Calculated properties

crystal, symmetry, system, theory, remark, electron affinity [eV], experimental value
zinc blende cadmium(II) selenide(110) surface, -, thickness t = 8.6 Å, PBEsol, -, 4.36, "CdSe (hexagonal, P63mc): electron affinity = 4.95 eV"
chalcopyrite CuGaSe2, I-42d, "(110) surface, 5.9 Å film", PBE+D3(BJ), -, 4.56, CuGaSe2 (I-42d): electron affinity = 4 eV
InVC2, R3m, "(11-20) surface, 10.2 Å film", rSCAN, -, 3.86, -
anhydrous calcium sulfate(110) surface, F-43m, thickness t = 6.0 Å, PBE, -, 2.27, -
lithium selenogallate(11-20) surface, R3m, thickness t = 4.1 Å, optB88-vdW, -, 3.63, -
beta-zirconium chloronitride, -, "two-dimensional (2D) nanosheet, thickness of 3 layers", vdW-DF-cx, -, 4.89, -
BiScSe₂Te, R3m, "two-dimensional (2D) nanosheet, thickness of 2 layers", r²SCAN, doubtful, 5.92, -
Ga₂Al₂GeO₈(001) surface, C2/m, thickness t = 7.6 Å, PBEsol, -, 5.44, -
Ge₂BiSbTe₅(010) surface, Cm, thickness t = 12.1 Å, PBEsol, -, 4.09, -
CsRbFCl, P4mm, "(110) surface, 9.5 Å film", LDA, -, 1.30, -
K₂PtC₂, -, "(11-20)-oriented slab, about 10 Å thick, orientation given in the ordered crystal's axes, with rubidium in place of the outermost potassium", HSE06@PBE, -, 1.14, -
ScCuS₂(11-20) surface, P3m1, thickness t = 5.6 Å, r²SCAN, -, 3.92, -
lithium hexafluoroaurate(10-10) surface, R-3, thickness t = 4.3 Å, HSE06@PBE, -, 6.95, -
Na3As-type trisodium antimonide(0001) surface, -, thickness t = 4.7 Å, PBE, -, 2.15, Na3Sb (P63/mmc): electron affinity = 2.1 eV
rock-salt ScN, Fm-3m, "(110) surface, 9.6 Å film", PBE, -, 2.92, -
SnGe2S3Se3, P31m, "sheet, 3 layers", LDA, doubtful: the smearing may have much effect on the result, 5.70, -
Cu2InAlO4, P-3m1, "(10-10) surface, 8.0 Å film", PBEsol, -, 4.44, -
ordered Sb₂Se₁.₅Te₁.₅, C2/m, "two-dimensional (2D) nanosheet, thickness of 2 layers", PBE+D3, -, 4.35, -
Ga₂AlAs₂Sb(11-20) surface, P3m1, thickness t = 4.1 Å, r²SCAN, -, 3.64, -
Hg5Se4Te, I-4m2, "(100) surface, 4.4 Å film", LDA, -, 4.29, -
HfPtS₄, P2/m, "two-dimensional (2D) nanosheet, 1L", PW91, doubtful: the cell's symmetry or starting geometry may have kept it from a lower structure, 5.25, -
InGa₂Al₂Sb₅(100) surface, Imm2, thickness t = 8.9 Å, PBE+D3, -, 3.85, -
Hf₂ZrSe₆, R-3, "two-dimensional (2D) nanosheet, thickness of 2 layers", LDA, -, 5.39, -
Pb₃Se₂Te(010) surface, P2₁/m, thickness t = 6.6 Å, PBE, -, 3.87, -